DFT results

When the cubic HfZr3O(100) surface (Pm-3m, no. 221) is calculated with r2SCAN+rVV10, the surface formation energy is 1.9 J/m^2.
We ran r2SCAN on the hexagonal Zr5Sn3N(21-30) surface (P63/mcm, no. 193) and found that its WF is 4.4 eV.
When Cs16Ag7SrNd8Br48 (Fm-3m) is calculated with HSEsol, the formation energy is -1.8 eV atom⁻¹.
We ran r2SCAN on the tetragonal TbAu2Al2(113) surface (P4/nmm, no. 129) and found that its surface formation energy is 1.4 J/m^2.
When the (001) surface of ThSnTe (P4/nmm) is calculated with r2SCAN+rVV10, the surface formation energy is 0.5 J/m^2.
When hexagonal NaHg2O2I (P6222, no. 180) is calculated with HSE06, the calculated direct band gap is 2.70 eV and the calculated SOC-corrected band gap is 2.32 eV.
We ran r2SCAN+rVV10 on the cubic TiMoRe2(211) surface (Fm-3m, no. 225) and found that its WF is 4.2 eV.
When a dilute Lu solute in Hf5N2 (C2/c) is calculated with r2SCAN, the solution energy of Lu on the Hf site is 0.32 eV, the ΔH_sol(Lu on Hf site) at saturation is 0.68 eV and the volume change per Lu atom substituting for Hf is 3.4 Å^3.
We ran r2SCANh on ScGa15Mo8O48 (Fmm2) and found that its calculated SOC-corrected band gap is 1.92 eV, its volumetric mass density is 5.88 g/cm³ and its decomposition energy ΔEd (compound minus competing phases) is 86 meV atom⁻¹.
When Lu2MoO6 (C2/c) is calculated with HSE06 (remark: without LO-TO splitting), the highest-frequency Γ mode without LO–TO splitting is 908 cm⁻¹.
When K3LiPtO4 (C2/c) is calculated with HSE06, the calculated band gap is 1.6 eV.
When the monoclinic La3Pt4In7(112) surface (C2/m, no. 12) is calculated with r2SCAN, the surface formation energy is 0.8 J/m^2.
When the hexagonal dihafnium selenide(0001) surface (P63/mmc, no. 194) is calculated with BEEF-vdW, on RPBE's structures, the BEEF-vdW hydrogen adsorption energy E_ads is -1.02 eV.
When the monoclinic Hf2CoIn(001) surface (C2/m, no. 12) is calculated with r2SCAN (remark: on the Hf side of (001), O nearest to Hf, H to Co), the energy barrier for H2O dissociation from the molecularly adsorbed state (r²SCAN) is 0.17 eV.
When the (0001) surface of Ti7Al3C9 (P63/mmc) is calculated with r2SCAN, the surface formation energy is 1.5 J/m^2.
We ran r2SCAN on Sc2Nb3Si3 (Cmcm) and found that its formation energy is -0.7 eV atom⁻¹.